tetragonal Al$_{4}$Ga [I4/m, tetragonal], constrained to the Al$_{4}$Si lattice | r2SCAN (remark: without LO-TO splitting) | highest phonon wavenumber at q = 0 (without LO–TO splitting): 335 cm-1